First-principles data

* orthorhombic Mg<sub>3</sub>O<sub>5</sub>Zr (#51): r2SCAN meta-GGA ρ<sub>calc</sub> 4.10 g/cc, formation energy with respect to competing phases 55 meV/atom, crystal binding energy relative to isolated atoms 5.96 eV atom⁻¹